a free-standing (110) film of 8 cation layers cut from polar orthorhombic (Pca21) HfO2 (polar axis c, at -3% biaxial strain, bare) was studied in r²SCAN on r²SCAN+rVV10 geometries (remark: not checked against measurements), where its energy of the equally strained crystal that it was cut from relative to the bulk monoclinic (P21/c) phase without strain equals 168.5 meV per cation.